| crystal | symmetry | functional | bulk modulus [GPa] |
|---|---|---|---|
| SrSiAs2 | I-42d, no. 122 | PET-MAD-S 1.6+D3(BJ) (machine-learned potential) | 53 |
| Cd4AsPAt2 | I-4, no. 82 | PET-MAD-S 1.6+D3(BJ) (machine-learned potential) | 35 |
| Cd2Mg2SeS3 | Pmm2, no. 25 | PET-OMat-S (machine-learned potential) | 69 |
| Zn2HgS3 | P6_3mc, no. 186 | PBEsol | 70 |
| PdAgH3 | P6_3/mmc, no. 194 | HSE06 | 69 |
| SnCa2SrO | P4/mmm, no. 123 | HSE06 | 54 |
| Bi2PbCd | I-42d, no. 122 | LDA | 39 |
| Al4Ti2Sc | I4/mmm, no. 139 | PET-MAD-S 1.6 (machine-learned potential) | 91 |